DFT results

| compound | symmetry | system | method | remark | result |
|---|---|---|---|---|---|
| AgAsO3 | C2/m | (110) surface, 12.2 Å film | DFT-LDA | - | ionization energy 6.58 eV |
| Bi₂K₂Rb₃Cs | P3m1 | - | DFT (PBEsol) | - | density of states within about 0.4 eV of the Fermi level 0.805 states/eV per atom |
| MoTi₄ | P1̄ | neutral vacancy on the titanium sublattice (VTi) (next to 4 Mo and 10 Ti), 30-atom cell | r2SCAN meta-GGA | - | density of states within about 0.4 eV of the Fermi level 1.284 states/eV per atom |
| RuCrTa₂ | Fm3̄m | substitutional gold on the ruthenium site (AuRu), 1 in 8 | r2SCAN meta-GGA | - | lattice constant a 6.256 Å; mean distance from the doped site to its 8 nearest neighbours 2.757 Å; change in volume per atom 0.932 % |
| Ta4Pt | I4/m | (100) surface, 10.6 Å film | HSE06 hybrid DFT | doubtful: it includes the strain energy of another functional's geometry | surface energy 2.65 J/m2 |
| kotulskite (PdTe) | P6₃/mmc | (112̄0) surface plane, 12.5 Å film | vdW-DF3-opt1 | - | density of states within about 0.2 eV of the Fermi level 0.472 states/eV per atom |
| Na2NiGaF7 | Imma | - | r²SCAN+rVV10 | not the ground state | largest spin moment on one atom 1.758 μB |
| Al₃Cu₂Rh | P4/mmm | substitutional germanium on the aluminum site (GeAl) (next to 6 Al, 4 Cu and 4 Rh), 1 in 12 | r²SCAN+SOC | - | density of states within about 0.4 eV of the Fermi level 0.327 states/eV per atom |
| Mn2TiSe4 | Cm | - | r2SCAN meta-GGA | - | lattice constant a 13.80 Å; lattice constant b 3.700 Å; lattice constant c 6.590 Å; density 5.253 g/cm³; mean distance to the nearest neighbour 2.589 Å; β of the conventional cell 117.1 ° |
| pyrite-type PtN₂ | - | substitutional scandium on the platinum site (ScPt), 1 in 8 | r2SCAN meta-GGA | - | lattice constant a 4.874 Å; mean distance from the doped site to its 6 nearest neighbours 2.181 Å; change in volume per atom 2.839 % |
| Al₂ZnAu₂La (112̄0) | P3̄m1 | 8.8 Å film | r2SCAN meta-GGA | - | surface energy 1.09 J/m2 |
| LaSb | - | thin film exposing the (110) face, about 15 Å thick, with Gd for the outermost La | r2SCAN meta-GGA | - | density of states within about 0.2 eV of the Fermi level 0.398 states/eV per atom; spin polarisation near the Fermi level 5.89 %; largest spin moment on one atom 7.422 μB |
| VPt8 | I4/mmm | (110) surface, 17.6 Å film | HSEsol | doubtful: it includes the strain energy of another functional's geometry | surface energy 2.11 J/m2 |
| PbSe₂ | Pa3̄ | substitutional tellurium on the selenium site (TeSe), 1 in 16 | AM05 | - | computed widest gap near the Fermi level 0.417 eV; computed gap between filled and empty levels 0.417 eV |
| GaAl₃Sb₃As | R3m | - | DFT-LDA | - | hole mass (harmonic mean over directions) 0.178 m_e; energy of mixing from Al3GaSb4 and Al3GaAs4 in the P-43m structure 21.30 meV/atom |
| AgAuSc | P4/nmm | - | DFT (PBEsol) | - | energy of formation -0.62 eV/atom |
| ordered Sr₀.₂Ca₀.₈S (100) | C2/m | 11.6 Å film | mTASK | - | ionization energy 4.35 eV |
| Ir₂Zr₂La | I4/mmm | - | r2SCAN meta-GGA | - | density of states within about 0.2 eV of the Fermi level 0.739 states/eV per atom |
| ZnNi₄ | R3̄m | - | PBEsol+SOC | doubtful | net moment 0.37 μB/atom |
| RhPdIn2 | P4/mmm | Cd substituting for In, 1 in 16 | optB88-vdW | doubtful: it includes the strain energy of another functional's geometry | substitution energy -0.29 eV |
| V4Ru4Ir5 | I4/m | - | CHGNet 0.3.0 (machine-learned potential) | doubtful: it relaxed to a cell whose proportions differ from the given one's by over 8% | volume 14.0 Å³/atom |
| NiCo₃Mn₄ (100) | I4/mmm | 4.0 Å film | DFT (PBEsol) | - | density of states within about 0.2 eV of the Fermi level 1.468 states/eV per atom; largest spin moment on one atom 3.104 μB |
| Ni3InSnS2 | R-3m | Ge substituting for In, 1 in 4 | DFT (PBEsol) | - | density of states within about 0.4 eV of the Fermi level 0.515 states/eV per atom |
| NiAgCu4Al2 | R3m | (11-20) surface, 6.2 Å film | DFT (PBEsol) | - | computed band gap 0.00 eV |